Simulation summary

At the r2SCAN on r2SCAN+rVV10 geometries level, a surface C atom (bonded to H and 3 Si; level with the adsorbate-free surface's top heavy atom) beside reacted HF (split into F (on Si) and H (on C)) on clean 4H-SiC (11-20) (surface coverage 0.93 nm⁻²) (remark: other products may be lower) shows a Bader charge on C in the ground state of -2.11 e and an atoms-in-molecules (AIM) charge on C with the core vacancy present and its charge counted of -2.04 e. According to r2SCAN on r2SCAN+rVV10 geometries, a C atom (in C4H11HfO2; bonded to 2 H, O and C; one of 2 alike) of the adsorbed product of the step O-Hf(OEt)3* → O-HfH(OEt)2* + MeCH=O (earlier: Hf(OEt)4 monomer binds at O-H and loses OEt as EtOH) on low-cristobalite SiO2 (101) facet terminated by single silanols at 4.9/nm² (surface coverage 0.61 nm⁻²) (remark: the product may have lower forms) has a Bader charge on C in the ground state of 0.56 e, an atoms-in-molecules (AIM) charge on C with the core vacancy present and its charge counted of -0.52 e, a Bader electron gain ΔN of the adsorbate in response to core ionization (overestimates the transferred charge) of 0.09 and a CLS_max − CLS_min for C 1s over like atoms (initial state) of 0.06 eV.